| crystal | symmetry | system | theory | result | experimental value |
|---|---|---|---|---|---|
| 4H-SZn | P6$_{3}$mc | - | HSE06 hybrid DFT | calculated band gap 3.44 eV | band gap 3.85 eV (4H) |
| Si3C | P63mc | - | PET-MAD-S 1.6 (machine-learned potential) | enthalpy of formation 0.28 eV/atom | - |
| AlAs$_{3}$GaIn | C222$_{1}$ | - | DFT (PBEsol) | calculated band gap 0.57 eV | - |
| C$_{4}$HfMoSi$_{2}$ | P3m1 | ε$_{biax}$ = +1% in the (0001) plane | HSE06 hybrid DFT | elastic strain energy 3.166 meV/atom; half-trace of the in-plane stress tensor (compression negative) 4.096 GPa | - |
| Cl$_{3}$CsRb$_{2}$ | P$\bar{3}$m1 | - | r2SCAN meta-GGA | lowest zone-center optical phonon frequency (negative if imaginary) 47.82 1/cm | - |
| Li2O | P42/mnm | started as Pnnm | DFT (PBEsol) | calculated smallest valence-to-conduction band gap at the same k-point 3.481 eV | - |
| NbO$_{8}$VY$_{2}$ | I$\bar{4}$ | - | PET-OMat-S (machine-learned potential) | mean atomic volume 12.5 Å³ per atom | - |
| cassiterite (O$_{2}$Sn) | - | - | HSE06 hybrid DFT | calculated band gap 2.86 eV | band gap 3.6 eV (rutile, single crystal) |